r²SCAN+rVV10 predicts that the reaction B-C + NH3 → B-NH2 + H-C of one molecule with one B-C bond in amorphous SiBCN with 8 at.% H (Si28B24N54C8H10 model) (at one 1.57 Å bond picked as typical, with the attacked B bonded to 2 N and 1 C, and the leaving C to 2 B and 2 Si at angles of 108°, 113° and 114° to the bond, in the product) (remark: the glass is a bond-switching model) has a Bader charge of the attacked B of 2.27 e, a Bader charge of the leaving C of -2.11 e, a Bader charge of the molecule's N of -1.61 e and a Bader charge of the transferred H of -0.01 e.